Simulation summary

[HSE06] KCe(CO3)(PO4) (P21): computed least direct gap = 2.84 eV, computed band gap with spin-orbit coupling = 2.72 eV
[r2SCAN] Ca9In4N (I4/m): mean Bader basin volume (Ca) = 17.3 Å³, mean Bader basin volume (In) = 59.8 Å³, mean Bader basin volume (N) = 20.7 Å³